Simulation summary

| Formula | Space group | Method | Result |
|---|---|---|---|
| KYbP2O7 | P21/c | r2SCAN | hole mass (along b) 8.2 m_e; hole mass (at 6° from c) 20 m_e; hole mass (at 6° from the normal to the bc plane) 21 m_e |
| orthorhombic Sc$_2$TiPt$_3$ | Immm | r2SCAN | states at the Fermi level 0.46 per eV per atom |
| monoclinic Sc$_4$CuAl | Cm | r2SCAN | log moment slope with log volume 0.19; hydrostatic bulk modulus 69.4 GPa |
| trigonal MnSbTe | P3m1 | r2SCAN+rVV10 | field gradient Vzz (Mn) 0.29 ×10²¹ V/m²; field gradient's asymmetry (Mn) 0.00; quadrupole coupling size (Mn) 2.28 MHz; highest NQR line (Mn) 0.685 MHz; field gradient Vzz (Sb) 12.3 ×10²¹ V/m²; field gradient's asymmetry (Sb) 0.00 |